| formula | system | method | remark | result |
|---|---|---|---|---|
| perovskite LaAlO3 | (111) film at 0% biaxial strain, space group C2/c | DFT (PBEsol) | not checked against measurements | lowest non-acoustic phonon frequency at the gamma point (20-atom cell, LO-TO splitting omitted) 39 cm-1; max. optical phonon freq. at Γ (20-atom cell, no NAC) 752 cm-1 |
| *SiI2N(CH3)2 → *N(CH3)2 + *SiI2 on the Si-terminated (112) facet of tetragonal-phase MoSi2 | - | RPBE//rev-vdW-DF2 | - | forward activation barrier from the adsorbed reactant 0.16 eV |
| near-interface V_O, SiO2 on Si-strained Si0.75Ge0.25(001) | 0.9 Å into the Si0.75Ge0.25 from interface 1, total charge 0, reaction: Si-Si + H2 → Si-H + H-Si | r2SCAN meta-GGA | one path at one site in one model; not checked against measurements | relative energy of the transition state (zero: separated neutral site and H2 gas molecule) 1.60 eV; E_FS relative to neutral site + H2(g) -0.44 eV |
| 4-layer stack of MoSi2N4 in AbBcBbA BcCaCcB AbBcBbA BcCaCcB stacking | stacking notation starts at the bottom, capitals mark anions | rev-vdW-DF2 | not checked against measurements | VBM relative to the vacuum level above -5.405 eV; conduction band edge E_c relative to the vacuum level on the upper side -3.832 eV |
| an adlayer of cod on Cu(111) | 1.41 nm² cell, cod: 1,5-cyclooctadiene | rev-vdW-DF2 | not checked against measurements | mean adsorption energy per adsorbate at 0.7 per nm² (negative values mean binding) -0.73 eV |
| oxidative addition reaction Mo(CO)5 + SiH2Cl2 → Mo(SiH2Cl)Cl(CO)5 in the gas phase | - | PW6B95-D3(BJ)//ωB97X-D3(BJ) | the same calculation in ωB97M-V missed its lab check on transition metals' reaction enthalpies | ΔH_rxn at 298 K 0.2 kJ mol⁻¹ |
| gas-phase dissociative ionization e⁻ + TaCpCl4 → TaCl4 + Cp⁺ + 2 e⁻ | - | ωB97M-V//ωB97X-D3(BJ) | not checked against measurements | thermochemical onset at 0 K 11.19 eV |
| SiClF2* dissociation into SiClF* and F* on the Si-terminated C49-TiSi2(021) surface (a < c < b) | - | rev-vdW-DF2 | this method missed its lab check | forward activation barrier from the adsorbed reactant 0.64 eV |
| gas-phase reaction WF6 + Si(CH3)(OSiH3)3 → W(CH3)F5 + SiF(OSiH3)3 | second reactant: a molecular model of a methyl; surface modeled: a low-k organosilicate | ωB97X-D3(BJ) | - | ΔS_rxn at 298 K and 1 bar 35.4 J/(mol K); change in zero-point energy on reaction -1.3 kJ mol⁻¹ |
| Σ77 (645)[11-2] symmetric tilt grain boundary in CsCl-type IrAl | - | r2SCAN meta-GGA | - | shortest Al-Al contact 2.38 Å; nearest-neighbour Al–Ir spacing (minimum) 2.43 Å; shortest Ir-Ir contact 2.57 Å |
| bare TiN(100) | bis(ethylbenzene)molybdenum adsorbed on a full inhibitor layer of butanethiol (bound by BuSH → C4H9S* + ½ H2; 5.6 per nm²), 1.78 nm² cell, gas at 10 Pa | transition-state theory on optB88-vdW//r2SCAN+rVV10 | not checked against measurements; a structure isn't fully relaxed; its electronic state is in doubt; the reference layer relaxed to a lower form; with estimated vibrations | log10(equilibrium coverage) of the molecularly adsorbed species at 250 °C, as a fraction of sites and with reactions neglected -7.6 |
| the gas-phase reaction WF6 + Si(OSiH3)3 → WF5 + SiF(OSiH3)3 | second reactant: a molecular model of an E′ centre, which is a threefold Si with an unpaired electron; surface modeled: silica | transition-state theory with Eckart tunneling on ωB97M-V//ωB97X-D3(BJ) | not checked against measurements; overstated, as the saddle lies below the reactants; strong spin-orbit coupling is left out | decadic logarithm of the reaction rate constant in cm³ per molecule per second at 100 °C in the high-pressure limit -14.0; decadic logarithm of the reaction rate constant in cm³ per molecule per second at 200 °C in the high-pressure limit -14.0; decadic logarithm of the reaction rate constant in cm³ per molecule per second at 300 °C in the high-pressure limit -13.9; decadic logarithm of the reaction rate constant in cm³ per molecule per second at 400 °C in the high-pressure limit -13.9 |